MgC2 (space group P4_2/mnm), -1.5% biaxial strain in the (100) plane by r²SCANh -> calculated smallest direct gap 3.808 eV
Ca2GeSe4 (space group P2_1/m) by hybrid DFT (HSE06) -> calculated VBM–CBM gap 2.1 eV